Calculated properties

C at the Σ5 (001) twist grain boundary in bcc Mo, most stable site, one solute atom per 0.99 nm²; r2SCAN; minimum C-Mo distance from the solute: 2.12 angstrom; atoms-in-molecules (AIM) charge of the C solute atom: -1.51 e; V_Voronoi of the C solute: 10.1 Å³
carbon at the coincidence-lattice interface between the (001) faces of Mo and TiN, most stable site, one solute atom per 0.79 nm², matched at 8:9 surface cells, rotated by 45°, TiN strained by -0.7% and -0.7%; r2SCAN (remark: an idealized interface, with no sites tried inside the TiN); minimum C-Mo distance from the solute: 2.05 angstrom; minimum C-Ti distance from the solute: 2.29 angstrom; atoms-in-molecules (AIM) charge of the C solute atom: -1.58 e; V_Voronoi of the C solute: 10.1 Å³